DFT results

wurtzite MgTe
functional: r2SCAN meta-GGA
energy relative to the R3m structure: -0.48 meV/atom

tetragonal ordered Mg$_{0.5}$Zn$_{0.5}$S (I-42d, No. 122)
functional: DFT (PBEsol)
energy relative to the R3m structure: -8.68 meV/atom